At the r²SCAN level, the (001) surface of Ti3Ta2C4 (C2/m) (13.0 Å film) shows a work function of 3.78 eV.